Crystal  Symmetry  System  Theory  Remark  Result
SrNi2Ga2  I4/mmm  -  N12  -  density of states within about 0.2 eV of the Fermi level 0.691 states/eV per atom
monoclinic TaMoS3Se  Cm  -  HISS  -  density of states within about 0.2 eV of the Fermi level 0.308 states/eV per atom
tetragonal Ti2Ni2Ga(101)  P4/mbm  9.6 Å thick layer  SOGGA  -  density of states within about 0.2 eV of the Fermi level 0.794 states/eV per atom
Be2Hf  P6/mmm  (11-20) surface, 9.4 Å film  DFT (PBEsol)  -  density of states within about 0.2 eV of the Fermi level 0.961 states/eV per atom
hexagonal TiGe2(11-20)  P6222  10.6 Å thick layer  DFT (PBEsol)  -  density of states within about 0.2 eV of the Fermi level 0.658 states/eV per atom
TaNb2Ru5  Pbam  (100) surface, 13.5 Å film  HSE06 hybrid DFT  -  density of states within about 0.2 eV of the Fermi level 0.332 states/eV per atom
Pt5Cu  C2/m  (100) surface, 17.4 Å film  r2SCAN meta-GGA  -  density of states within about 0.2 eV of the Fermi level 1.142 states/eV per atom
orthorhombic PdNi3B2  Fmm2  -  vdW-DF  -  density of states within about 0.2 eV of the Fermi level 0.580 states/eV per atom
cubic MnCu2Ga(110)  Fm-3m  4.1 Å thick layer  BEEF-vdW  -  density of states within about 0.2 eV of the Fermi level 0.544 states/eV per atom; largest spin moment on one atom 3.899 μB
MgTi  P4/nmm  -  r2SCAN meta-GGA  -  density of states within about 0.2 eV of the Fermi level 0.535 states/eV per atom; mean Fermi velocity 3.020 10⁵ m/s
orthorhombic ScTe3  Cmcm  nanosheet, 1-layer-thick film  r2SCAN+D3(BJ)  -  density of states within about 0.2 eV of the Fermi level 0.217 states/eV per atom
orthorhombic Fe5Co6Si(001)  Immm  5.9 Å thick layer  PBEsol+SOC  -  density of states within about 0.2 eV of the Fermi level 0.818 states/eV per atom; largest spin moment on one atom 2.868 μB; largest orbital moment on one atom, in size 0.060 μB
BaMgAu  P4/nmm  (101) surface, 15.9 Å film  r2SCAN+SOC  -  density of states within about 0.2 eV of the Fermi level 0.705 states/eV per atom
rhombohedral Pt3Ag2  R-3m  -  r2SCAN+SOC  -  density of states within about 0.2 eV of the Fermi level 0.713 states/eV per atom
tetragonal BaPt4B4(001)  I4/m  7.0 Å thick layer  r2SCAN meta-GGA  doubtful: the cells may differ in a second way, such as a distortion that only some of them made, so their differences needn't come from the stated change  density of states within about 0.2 eV of the Fermi level 0.168 states/eV per atom
orthorhombic La3NiSi3(010)  Imm2  6.5 Å thick layer  DFT-LDA  -  density of states within about 0.2 eV of the Fermi level 1.185 states/eV per atom
tetragonal SrLaSi4  I-4m2  -  HISS+SOC  -  density of states within about 0.2 eV of the Fermi level 0.235 states/eV per atom
tetragonal VIr3In2(101)  P4/mmm  8.4 Å thick layer  DFT (PBEsol)  -  density of states within about 0.2 eV of the Fermi level 0.800 states/eV per atom
tetragonal Ru2PtAl3(101)  P4/mmm  8.6 Å thick layer  DFT (PBEsol)  -  density of states within about 0.2 eV of the Fermi level 0.593 states/eV per atom
monoclinic Rh4CoNi5(110)  C2/m  10.5 Å thick layer  DFT-LDA  -  density of states within about 0.2 eV of the Fermi level 1.859 states/eV per atom; spin polarisation near the Fermi level -17.89 %; largest spin moment on one atom 1.716 μB
tetragonal MoIr(110)  P4/mmm  9.7 Å thick layer  r2SCAN meta-GGA  -  density of states within about 0.2 eV of the Fermi level 0.884 states/eV per atom
tetragonal Y3CBi(100)  P4/mbm  10.3 Å thick layer  r2SCAN meta-GGA  -  density of states within about 0.2 eV of the Fermi level 0.756 states/eV per atom
orthorhombic BaIr2In5  Immm  -  optPBE-vdW  -  density of states within about 0.2 eV of the Fermi level 0.510 states/eV per atom
orthorhombic RuRh5Al6(001)  Immm  6.3 Å thick layer  r2SCAN meta-GGA  doubtful  density of states within about 0.2 eV of the Fermi level 0.396 states/eV per atom